Calculated properties

With EV93, we obtain for VCaAs2O8 (100) in C2/m (4.0 Å film) a largest spin moment on one atom of 0.094 μB. With r2SCAN, we obtain for Al3InAs2Sb2 in Cm a lattice constant a of 15.71 Å, a lattice constant b of 4.264 Å and a lattice constant c of 7.361 Å. Calculations on a substitutional niobium impurity at the indium site in orthorhombic InS (1 in 16) with PBEsol (remark: doubtful: the moment doesn't fit the electron count, so bands are partly filled on this k-mesh) yield a net spin moment of the cell of 1.109 μB and a largest spin moment on one atom of 0.526 μB. Calculations on the (11-20) surface of BaNiO3 in P63mc (8.4 Å film) with HSE06 yield an ionization energy of 6.51 eV. With PET-OMat-S (machine-learned potential), we obtain for PtRuHfSi2 (100) in I-4m2 (5.9 Å film) a surface energy of 2.00 J/m2. With r2SCAN, we obtain for the (100) surface of KScRu2O6 in Imm2 (5.6 Å film) an electron affinity of 3.62 eV. With r2SCAN, we obtain for a substitutional silicon impurity at the bismuth site in BiKO2 in C2/c (1 in 8) a mean distance from the doped site to its 4 nearest neighbours of 1.655 Å and a change in volume per atom of -0.296 %. Calculations on a substitutional chlorine impurity at the nitrogen site (site 3 of 3) in Nb2Ti4CN5 in C2/m (1 in 15) with PBEsol yield a substitution energy of 3.65 eV.